We ran DFT (r2SCAN) on the 155Gd Mössbauer spectrum of orthorhombic GdY₇O₁₂ (I2₁2₁2₁) and found that its Gd isomer shift relative to the SmPd₃ source is 0.48 mm/s, its Gd quadrupole coupling constant is -6.49 mm/s, its electric field gradient (EFG) Vzz at gadolinium nuclei is -14.8 ×10²¹ V/m² and its electric field gradient asymmetry η at the gadolinium nucleus is 0.53.

We ran DFT (r2SCAN) on tetragonal YAgF₄ (I4₁/amd) and found that its G is 28.6 GPa, its modulus of elasticity is 77.7 GPa, its lateral contraction ratio ν is 0.36, its D_calc is 5.35 g/cm3, its hydrostatic bulk modulus is 92.0 GPa and its universal anisotropy index (5G_V/GR + KV/KR − 6) is 0.24.

We ran r2SCAN+rVV10 on rhombohedral Ge₂O₃ (R3̄) and found that its n-type DOS effective mass is 4.6 m0, its effective density of states for electrons at T = 300 K is 2.5e+20 cm^-3, its energy separation to the next conduction band is 0.50 eV, its valence-band hole effective mass is 0.72 m0, its hole DOS effective mass is 0.71 m0 and its effective density of states at the valence band edge at 300 K is 1.5e+19 cm^-3.

When monoclinic Ba₂AlSn₂ (C2/m) is calculated with DFT (r2SCAN), the spectral reflectance R(λ) at 450 nm is 42 %, the spectral reflectance R(λ) at 550 nm is 45 %, the spectral reflectance R(λ) at 633 nm is 43 % and the spectral reflectance R(λ) at 650 nm is 42 %.